Calculated properties

We ran r²SCAN on Mo2NiAs (space group P2_1/m) and found that its first-shell ⟨d⟩ at the Mo site is 2.706 Å.